{"formula": "W(110) surface covered by half a monolayer of oxygen on triply coordinated sites in a (2×1) pattern", "case": "HfCl4 adsorbed on a full inhibitor layer of aniline (bound by aniline → C6H6N* + ½ H2; 3.5 per nm²), surface cell area 1.70 nm²", "xc": "r2SCAN+rVV10", "remark": "not checked against measurements", "energy of molecular adsorption, with negative values meaning bound [eV]": -0.45}
{"formula": "pristine Rh(111)", "case": "tetrakis(dimethylamido)hafnium adsorbed on a full inhibitor layer of butanethiol (bound by BuSH → C4H9S* + ½ H2; 7.0 per nm²), surface cell area 0.99 nm²", "xc": "optB88-vdW//r2SCAN+rVV10", "remark": "not checked against measurements; its electronic state is in doubt; r2SCAN+rVV10's magnetism here may be an artefact", "energy of molecular adsorption, with negative values meaning bound [eV]": -0.74}
{"formula": "Mo(110) surface covered by half a monolayer of oxygen on triply coordinated sites in a (2×1) pattern", "case": "MoO2Cl2 adsorbed on a full inhibitor layer of (dimethylamino)trimethylsilane (bound by SiMe3(NMe2) → SiC3H9* + C2H6N*; 1.1 per nm²), surface cell area 1.82 nm²", "xc": "optB88-vdW//r2SCAN+rVV10", "remark": "not checked against measurements; the inhibitors move aside, over an unknown barrier", "energy of molecular adsorption, with negative values meaning bound [eV]": -2.17}
{"formula": "amorphous Ta2O5 with 4.7 OH per nm², carrying the product of O-H* + RuCp2 → O-Ru(C5H5)* + CpH", "case": "H2 adsorbed, 1.27 nm² cell", "xc": "optB88-vdW//r2SCAN+rVV10", "remark": "not checked against measurements; a bond of the adsorbed molecule is much longer than in the gas; one patch of a glass that a learned potential made; the reference surface relaxed to a lower form; the slab has a lower form", "energy of molecular adsorption, with negative values meaning bound [eV]": -0.37}
{"formula": "a-HfO2 slab with 6.7 surface OH per nm²", "case": "HfCl4 adsorbed on a full inhibitor layer of butyl(dimethylamino)dimethylsilane (bound by SiMe2(nBu)(NMe2) + H* → SiC6H15* + C2H7N; 2.5 per nm²), surface cell area 1.19 nm²", "xc": "rev-vdW-DF2//r2SCAN+rVV10", "remark": "not checked against measurements; one patch of a glass that a learned potential made", "energy of molecular adsorption, with negative values meaning bound [eV]": -0.46}
{"formula": "a-Al2O3 slab with 7.2 surface OH per nm²", "case": "bis(acetylacetonato)dioxomolybdenum adsorbed on a full inhibitor layer of aniline (bound by aniline + OH* → C6H6N* + H2O; 4.5 per nm²), less one molecule per cell,, surface cell area 1.11 nm²", "xc": "r2SCAN+rVV10", "remark": "not checked against measurements; crowded by its periodic images; one patch of a glass that a learned potential made; the slab has a lower form", "energy of molecular adsorption, with negative values meaning bound [eV]": -0.86}
{"formula": "bare Cu(111)", "case": "TiI4 adsorbed on a full inhibitor layer of butanethiol (bound by BuSH → C4H9S* + ½ H2; 6.1 per nm²), 1.48 nm² cell", "xc": "optB88-vdW//r2SCAN+rVV10", "remark": "not checked against measurements", "energy of molecular adsorption, with negative values meaning bound [eV]": -0.75}
{"formula": "clean (100) surface of TiN", "case": "bis(acetylacetonato)dicarbonylruthenium adsorbed on a full inhibitor layer of butanethiol (bound by BuSH → C4H9S* + ½ H2; 5.6 per nm²), surface cell area 1.78 nm²", "xc": "optB88-vdW//r2SCAN+rVV10", "remark": "not checked against measurements; the reference layer relaxed to a lower form", "energy of molecular adsorption, with negative values meaning bound [eV]": -0.65}
{"formula": "a-SiO2 slab with 4.1 surface OH per nm²", "case": "MoO2Cl2 adsorbed on a full inhibitor layer of (dimethylamino)dimethyl(octyl)silane (bound by SiMe2(nOct)(NMe2) + H* → SiC10H23* + C2H7N; 2.8 per nm²), surface cell area 1.45 nm²", "xc": "r2SCAN+rVV10", "remark": "not checked against measurements; one patch of a glass that a learned potential made; the slab has a lower form", "energy of molecular adsorption, with negative values meaning bound [eV]": -0.67}
{"formula": "a-TiO2 slab with 4.1 surface OH per nm²", "case": "TiCl4 adsorbed on a full inhibitor layer of (dimethylamino)trimethylsilane (bound by SiMe3(NMe2) + H* → SiC3H9* + C2H7N; 3.4 per nm²), less one molecule per cell,, surface cell area 1.46 nm²", "xc": "r2SCAN+rVV10", "remark": "not checked against measurements; includes a rearrangement of the surface; it binds more strongly between the inhibitors; one patch of a glass that a learned potential made", "energy of molecular adsorption, with negative values meaning bound [eV]": -1.09}
{"formula": "pristine Ru(0001)", "case": "H2 adsorbed on a full inhibitor layer of benzaldehyde (bound by benzaldehyde → C7H5O* + ½ H2; 2.5 per nm²), surface cell area 1.57 nm²", "xc": "r2SCAN+rVV10", "remark": "this method missed its lab check on layers' densities and losses; includes a rearrangement of the surface", "energy of molecular adsorption, with negative values meaning bound [eV]": -0.15}
{"formula": "wurtzite CoO(0001) with 5.7 bridging OH per nm² (a model of native cobalt oxide)", "case": "H2O adsorbed on a full inhibitor layer of butanethiol (bound by BuSH + OH* → C4H9S* + H2O; 5.7 per nm²), surface cell area 1.40 nm²", "xc": "r2SCAN+rVV10", "remark": "this method missed its lab check on layers' densities and losses; includes a rearrangement of the surface", "energy of molecular adsorption, with negative values meaning bound [eV]": -0.20}